DFT results

Si(100)-(2×1), with one H on each dimer atom, reaction Si-H* + HfI4 → Si-HfI3* + HI (ligand exchange on a hydrogen-ended surface), 1.18 nm² cell | r2SCAN+rVV10 | change in activation energy on including ZPE, with the adsorbed state as the initial state: -0.08 eV | ZPE correction to the apparent activation barrier, measured from the separated reactants: -0.08 eV | ZPE correction to the adsorption energy of the unreacted adsorbed state: 0.00 eV | zero-point vibrational contribution to the energy of reaction, from isolated reactants to isolated products: -0.07 eV
uncovered β-Si3N4(0001), reaction Hf(NMe2)4 → Hf(NMe2)3* + NMe2* (dissociative adsorption), surface supercell of 1.50 nm² | r2SCAN+rVV10 (remark: the saddle may be that of another motion) | change in activation energy on including ZPE, with the adsorbed state as the initial state: -0.01 eV | ZPE correction to the apparent activation barrier, measured from the separated reactants: 0.08 eV
bare bixbyite In2O3(111), reaction SiMe3(NMe2) → SiMe3* + NMe2* (dissociative adsorption), surface supercell of 1.78 nm² | r2SCAN+rVV10 | change in activation energy on including ZPE, with the adsorbed state as the initial state: -0.03 eV | ZPE correction to the apparent activation barrier, measured from the separated reactants: -0.03 eV | ZPE correction to the adsorption energy of the unreacted adsorbed state: -0.01 eV | zero-point energy correction to the reaction energy from the separated reactants to the product: -0.01 eV
α-cristobalite SiO2(101) with 4.9 single Si-OH groups per nm², reaction O-H* + SiPh(OMe)3 → O-SiPh(OMe)2* + MeOH (first ligand exchange), surface supercell of 1.63 nm² | r2SCAN+rVV10 | change in activation energy on including ZPE, with the adsorbed state as the initial state: -0.14 eV | ZPE correction to the apparent activation barrier, measured from the separated reactants: -0.13 eV | ZPE correction to the adsorption energy of the unreacted adsorbed state: 0.01 eV | zero-point vibrational contribution to the energy of reaction, from isolated reactants to isolated products: -0.04 eV
bare Ir(111), reaction AlMe2(OiPr) → AlMe(OiPr)* + Me* (dissociative adsorption), 1.02 nm² cell | r2SCAN+rVV10 | change in activation energy on including ZPE, with the adsorbed state as the initial state: -0.03 eV | ZPE correction to the apparent activation barrier, measured from the separated reactants: 0.00 eV | ZPE correction to the adsorption energy of the unreacted adsorbed state: 0.03 eV | zero-point energy correction to the reaction energy from the separated reactants to the product: 0.00 eV
2×1-reconstructed Si(001), otherwise H-terminated, reaction SiH3CH3(g) → SiH2CH3* + H* (dissociative adsorption) at the two atoms of one dimer (bare Ge and bare Ge), surface supercell of 2.36 nm² | r2SCAN+rVV10 | change in activation energy on including ZPE, with the adsorbed state as the initial state: -0.04 eV | ZPE correction to the apparent activation barrier, measured from the separated reactants: -0.01 eV | ZPE correction to the adsorption energy of the unreacted adsorbed state: 0.02 eV | zero-point energy correction to the reaction energy from the separated reactants to the product: 0.03 eV
Mo(110) with 0.9 I per nm² on its terrace, etch step *MoI2 + *I → MoI3(g) (the Mo is an adatom, and takes I from the terrace), 1.12 nm² cell | r2SCAN+rVV10 | ΔE_ZPE for the activation barrier: -0.01 eV
a-Si2N2O with coverages of 1.7 nm⁻² for NH2, 3.4 nm⁻² for OH and 3.4 nm⁻² for NH, etch step (*NH)2(*O)SiF + HF(g) + NH3(g) → (*NH)(*O)SiF2 + *NH2 + NH3(g) (HF breaking the Si-N back bond, with NH3 as the proton's relay), Si site with initial bond lengths Si–F 1.59 Å, Si–O 1.64 Å, Si–N 1.69 and 1.71 Å, 1.71 Å bond cleaved, 1.18 nm² cell | r2SCAN+rVV10 (remark: one patch of a glass that a learned potential made; one site of one small amorphous model; the surface is metastable, as it has a lower form) | ΔE_ZPE, adsorbed reactant to TS: 0.00 eV | change in zero-point energy from the separated reactants to the transition state: 0.16 eV | vibrational zero-point term in the energy of co-adsorption of both unreacted molecules: 0.16 eV
otherwise H-saturated Ge(110), reaction Si4H10(g) → Si2H5* + Si2H5* (dissociative adsorption) at two bonded surface atoms (bare Ge and bare Ge), surface supercell of 1.36 nm² | r2SCAN+rVV10 | change in activation energy on including ZPE, with the adsorbed state as the initial state: -0.03 eV | ZPE correction to the apparent activation barrier, measured from the separated reactants: -0.04 eV | ZPE correction to the adsorption energy of the unreacted adsorbed state: -0.01 eV | zero-point energy correction to the reaction energy from the separated reactants to the product: 0.03 eV
GaN(0001) with co-adsorbed H on surrounding sites, reaction CH3* + H* → CH4(g) (recombinative desorption) at two neighbouring top atoms (Al-CH3 and Ga-H), θ_H = 0.75 ML, cell area 1.05 nm² | r2SCAN+rVV10 | zero-point vibrational energy correction to the barrier height: -0.07 eV | ΔE_ZPE of the reaction, with the products at infinite separation: 0.02 eV
amorphous Al2O3 (7.2 F nm⁻²), ligand transfer F* + SiCl4 → Cl* + SiFCl3, which hands Cl to a top Al atom (originally bonded to 2 O and 2 F), cell area 1.11 nm² | r2SCAN+rVV10 (remark: one patch of a glass that a learned potential made; the surface is metastable, as it has a lower form) | ZPE(TS) − ZPE(adsorbed state): -0.01 eV | zero-point vibrational energy correction to the TS energy, with separated reactants as the zero of energy: 0.01 eV | ZPE correction to the adsorption energy before reaction: 0.01 eV | difference in zero-point vibrational energy between the separated products and the separated reactants: 0.01 eV
RuAl(110) with 4.0 Cl per nm² on its terrace, etch step *AlCl2 + *Cl → AlCl3(g) (the Al is an adatom, and takes Cl from the terrace), cell area 1.00 nm² | r2SCAN+rVV10 (remark: its electronic state is in doubt; r2SCAN+rVV10's magnetism here may be an artefact) | ΔE_ZPE for the activation barrier: -0.01 eV | ZPE(separated products) − ZPE(reactants): -0.03 eV
otherwise clean Si(001)-(2×1) with one C substituent in the nearest equivalent top site unbonded to the site, reaction SiH2Cl* → SiHCl* + H* (decomposition of an adsorbed fragment; the group's H moves to a surface Si atom that is three or more bonds from its site, and its Si atom bonds to a surface C atom that is two bonds from its site) at the two atoms of one dimer (Si-SiH2Cl and Si-Cl), surface supercell of 2.36 nm² | r2SCAN+rVV10 (remark: the reference surface relaxed to a lower form) | zero-point vibrational energy correction to the barrier height: -0.08 eV | change in the calculated reaction energy on including ZPE: 0.01 eV